Rb2NiMnS4 (No. 70) was studied in r²SCAN+rVV10, where its mean Bader basin volume V_Bader of Rb equals 27.5 Å3, its mean Bader basin volume V_Bader of Ni equals 12.1 Å3, its mean Bader basin volume V_Bader of Mn equals 10.9 Å3 and its mean Bader basin volume V_Bader of S equals 31.4 Å3.
Within r²SCAN, FeCu4Zn5 (No. 123) is found to have a reflectivity at 450 nm of 50 %, a reflectivity at 550 nm of 65 %, a reflectivity at 633 nm of 72 % and a reflectivity at 650 nm of 73 %.
Within r²SCAN, ordered Na2AuSb0.5P0.5 (No. 38) is found to have an E above hull of 10 meV/atom, a cohesive energy Ec of 2.69 eV atom⁻¹, a ρ of 5.62 g/cc and a DFT+SOC formation energy of -0.551 eV atom⁻¹.
MnAsTe4 (P2/m) was studied in r²SCAN+rVV10, where its Mn-site μ_spin magnitude (incl. SOC) equals 3.45 μB, its Te-site μ_spin magnitude (incl. SOC) equals 0.14 μB and its net μ_spin (SOC) equals 2.66 μB per formula unit.
Within r²SCAN+rVV10, Sr2InAlSe5 (No. 36) is found to have a minimum Al–Se interatomic distance of 2.34 Å, a minimum In–Se interatomic distance of 2.61 Å and a minimum Sr–Se interatomic distance of 3.09 Å.
Gd3BiSn4O14 (No. 166) was studied in r²SCAN, where its volume equals 13 Å^3/atom.
Within r²SCAN+U, La2CoO5 (No. 62) is found to have a main component Vzz of the EFG tensor at Co of -9.70 ×10²¹ V/m², a ηQ(Co) of 0.92, an unsigned quadrupole coupling constant (QCC) of Co of 98.5 MHz and a highest Co NQR frequency of 19.2 MHz.
Within r²SCAN+rVV10, Y2Cl3 (No. 12) is found to have a mean atoms-in-molecules (AIM) charge on Cl of -0.80 e.
Y3HfCo8 (No. 160) was studied in r²SCAN, where its theoretical energy gap equals 0.0 eV.
Within r²SCAN+rVV10, PtF5 (No. 15) is found to have a total magnetic moment per atom of 0.0 μ_B/atom.
Within r²SCAN+rVV10, Na2Cu2UTe4 (No. 12) is found to have an E_f of -0.8 eV atom⁻¹.
SrPuO2(TeO3)2 (C2/m) was studied in r²SCAN+rVV10, where its main component Vzz of the EFG tensor at Sr equals 10.4 ×10²¹ V/m², its ηQ(Sr) equals 0.77, its unsigned quadrupole coupling constant (QCC) of Sr equals 76.7 MHz, its highest Sr NQR frequency equals 12.1 MHz, its main component Vzz of the EFG tensor at Te equals -48.7 ×10²¹ V/m² and its ηQ(Te) equals 0.28.
Zn2FeAl3O8 (No. 166) was studied in r²SCAN+U, where its mh* (ab plane) equals 5.0 m₀ and its hole effective mass along [001] equals 26 m₀.
FePd2Pt (No. 123) was studied in r²SCAN, where its colour parameter L* equals 86, its CIE a* equals 0.00, its CIE 1976 b* coordinate equals 3 and its C* value in CIELAB color space equals 3.
Cs3Ce3PaSe8 (No. 166) was studied in r²SCAN+rVV10, where its E_f equals -1.9 eV atom⁻¹.
RbK2IrO2 (No. 58) was studied in r²SCAN, where its total magnetic moment per atom equals 0.0 μ_B/atom.
Within r²SCAN, La3Pt8Ga3 (No. 12) is found to have an occupation n_5d per La atom of 2.0, a DOS-weighted average of E − EF over occupied La 5d states of -3.28 eV, an occupation n_4f per La atom of 0.2, a DOS-weighted average of E − EF over occupied La 4f states of -2.40 eV, an occupation n_5d per Pt atom of 9.0 and a DOS-weighted average of E − EF over occupied Pt 5d states of -3.28 eV.
LaYCuZn (No. 99) was studied in r²SCAN, where its ħω_p (intraband, unscreened) equals 4.04 eV, its lowest bare plasma energy over all polarisations equals 3.66 eV, its first (lowest) plasmon energy equals 11.88 eV, its −ε1/ε2 at 633 nm equals 0.14, its solar absorptance αs (opaque) equals 40 % and its daylight transmittance of a 10 nm film equals 30 %.
Within r²SCAN, LaMg2Ag2Sn2 (R-3m) is found to have an elastic shear modulus of 33.4 GPa, an E of 85.6 GPa, a Poisson ratio of 0.28, a ρ of 6.54 g/cc, a B of 64.3 GPa and an AU of 2.7.
Within r²SCAN, Cs2Tl3F5 (No. 12) is found to have a minimum Tl–F interatomic distance of 2.60 Å and a minimum Cs–F interatomic distance of 3.04 Å.
SrHfGe2O7 (C2) was studied in r²SCAN, where its electron mass parallel to the c-axis equals 0.43 m₀, its effective electron mass along a* equals 0.45 m₀ and its electron effective mass me* along the b direction equals 0.49 m₀.
Within r²SCAN+rVV10, ordered Sn2Se0.5S2.5 (No. 12) is found to have an interband ε2 at 0.5 eV of 21, an interband ε2 at 0.75 eV of 18, an interband ε2 at 1 eV of 8.4, an interband ε2 at 1.25 eV of 6.8, an interband ε2 at 1.5 eV of 6.0 and an interband ε2 at 2 eV of 6.7.
Within r²SCAN, CaBiIrO6 (No. 163) is found to have a maximum local spin magnetic moment μ_spin within a sphere of 0.75 μB.
V7Rh6 (No. 166) was studied in r²SCAN, where its mean Bader basin volume V_Bader of V equals 11.4 Å3 and its mean Bader basin volume V_Bader of Rh equals 17.4 Å3.